Simulation summary

aqueous [SiO(C2H3NO2)(OH)2]²⁻, tetrahedral, singlet, ligand bound by 1 O on N; ligand, in any protonation state: acetohydroxamate | B3LYP-D4/C-PCM with no outer waters | bond length from Si to the ligand's O on N: 1.688 Å | Si–oxo bond length: 1.571 Å | smallest Si–O bond length to a hydroxido ligand: 1.664 Å | longest Si–OH bond length: 1.677 Å